formula	symmetry	system	theory	remark	mean electron effective mass [electron masses]
rhombohedral Mg3PbS4	R3m	-	DFT-PBEsol	-	0.75
monoclinic ordered Ge0.5Si0.5O2	P21	-	GLLB-SC	-	0.67
monoclinic ordered Sn1.5Ge1.5N4	C2	uniaxial strain ∥ [100]: +1%	GLLB-SC	-	0.16
rhombohedral Cu3PS3	R3c	-	AM05	-	0.48
Pb3LaTa3O12	R3m	-1% uniaxial strain along [0001]	DFT-PBEsol	-	0.66
Sc2GaAlO6	Cm	+0.75% uniaxial strain along [100]	DFT-PBEsol	-	0.57
trigonal AlGaCu2O4	P-3m1	+2% [0001] uniaxial strain, lateral dimensions fixed	revPBE+D3(BJ)	-	0.52
trigonal Al4YBN6	P3m1	-	DFT-PBE	doubtful	0.46
monoclinic CuTe2Cl	P21/c	-	DFT (LDA)	-	0.59
indium monoselenide (InSe)	-	2D sheet	PBE+D4	-	0.18
monoclinic ZnMg2CdS3Se	Cm	+1.2% (001) biaxial strain	DFT (LDA)	-	0.17
tetragonal ordered CdSe0.2Te0.8	I-4	+4.5% [110] uniaxial strain, lateral dimensions fixed	DFT-PBEsol	-	0.05
monoclinic ordered GaP0.625As0.375	Pm	-	PBE+D3(BJ)	-	0.16
Sn2S3Se	-	sheet	DFT-r2SCAN	doubtful	0.38
trigonal ordered Ga0.5Al0.5P	P3m1	uniaxial strain ∥ [11-20]: -0.75%	optB88-vdW	-	0.36
Sn3N4	I-43d	-	DFT-r2SCAN	-	0.09
monoclinic BST50 (BaSrTi2O6)	Pm	uniaxial strain ∥ [100]: +3%	DFT-PBE	-	0.70
orthorhombic Ti2ZrBa3O9	Pmm2	at p = 8 GPa	GLLB-SC	-	1.25
bismuth iodide (BiI3)	-	2D sheet	DFT (LDA)	-	0.30
monoclinic yttria (Y2O3)	P21/m	+0.75% (010) biaxial strain	DFT-PBEsol	-	0.99
CuMnO2	P-1	+3% biaxial strain in the (001) plane	DFT-PBEsol	doubtful: the k-points may have missed a band edge, or a crossing of bands	0.94
monoclinic MgBaF2Br2	Cm	-	RPBE	-	0.43
monoclinic Bi3Li2NaS6	C2/m	+3% (010) biaxial strain	PBE+D4	-	0.25
trigonal K3B2Nb3O12	P31m	+2.4% (0001) biaxial strain	DFT-PBEsol	-	0.54